Computed values

We ran DFT (r2SCAN) on monoclinic Na3YCr2S6 [#12] and found that its electron mass parallel to the a-axis is 4.0 m₀ and its electron effective mass m_e* along the b direction is 4.4 m₀.
We ran r²SCAN+U on LiTl3Cr2Cl9 [P-3m1] and found that its effective mass of electrons in the (001) plane is 0.83 m₀ and its electron effective mass m_e* along the c direction is 1.4 m₀.
When monoclinic Rb2RuO2F4 [#12] is calculated with DFT (r2SCAN), the electron effective mass m_e* along the b direction is 4.7 m₀, the m_e* (⊥ ab) is 20 m₀ and the electron mass parallel to the a-axis is 27 m₀.
When monoclinic K3Bi2V3O12 [#15] is calculated with DFT (r2SCAN), the effective electron mass at 8° to the c direction is 2.6 m₀, the electron effective mass m_e* along the b direction is 2.7 m₀ and the effective electron mass at 8° to the a* axis is 14 m₀.
We ran r²SCAN+rVV10 on monoclinic RbKBe2Cl6 [#15] and found that its effective electron mass at 21° to the c direction is 0.43 m₀ and its electron mass transverse to that direction is 0.52 m₀.
We ran r²SCAN+U on monoclinic Bi4Al7CrO18 [#3] and found that its electron effective mass m_e* along the b direction is 0.49 m₀, its electron effective mass along a direction 4° from [100] is 0.51 m₀ and its effective mass of electrons at an angle of 4° to the normal of the ab plane is 1.1 m₀.
When orthorhombic LiInSnO4 [#74] is calculated with DFT (r2SCAN), the electron mass parallel to the a-axis is 0.34 m₀, the electron effective mass m_e* along the c direction is 0.35 m₀ and the electron effective mass m_e* along the b direction is 0.36 m₀.
When triclinic C10H10O4 [#2] is calculated with r²SCAN+rVV10, the effective mass of electrons at an angle of 2° to the crystallographic b axis is 1.5 m₀ and the electron m* at 17° relative to [1−11] is 43 m₀.
We ran r²SCAN+rVV10 on C4H8N2O3 [P21] and found that its effective electron mass at 17° to the c direction is 1.8 m₀, its electron effective mass m_e* along the b direction is 4.5 m₀ and its effective electron mass at 17° to the a* axis is 5.9 m₀.
We ran DFT (r2SCAN) on Pb2PtO4 [Pbam] and found that its electron effective mass m_e* along the c direction is 0.22 m₀, its electron mass parallel to the a-axis is 0.49 m₀ and its electron effective mass m_e* along the b direction is 0.51 m₀.
We ran DFT (r2SCAN) on tetragonal FrLiZnS2 [#119] and found that its effective mass of electrons in the (001) plane is 0.23 m₀ and its electron effective mass m_e* along the c direction is 0.30 m₀.
When monoclinic CsCmW2O8 [#15] is calculated with DFT (r2SCAN), the electron mass parallel to the a-axis is 2.2 m₀ and the m_e* (⊥ ab) is 2.8 m₀.
We ran r²SCAN+rVV10 on C10H16N4Se3 [P21] and found that its electron effective mass along a direction 5° from [100] is 2.8 m₀, its electron effective mass m_e* along the b direction is 3.9 m₀ and its effective mass of electrons at an angle of 5° to the normal of the ab plane is 12 m₀.
When monoclinic SrFePuN3 [#11] is calculated with DFT (r2SCAN), the electron effective mass m_e* along the b direction is 3.0 m₀ and the electron effective mass m_e* along the c direction is 19 m₀.
When tetragonal RbK2IF8 [#119] is calculated with DFT (r2SCAN), the effective mass of electrons in the (001) plane is 3.1 m₀ and the electron effective mass m_e* along the c direction is 4.3 m₀.
We ran r²SCAN+rVV10 on trigonal Rb3As2Br9 [#164] and found that its effective mass of electrons in the (001) plane is 0.33 m₀ and its electron effective mass m_e* along the c direction is 0.40 m₀.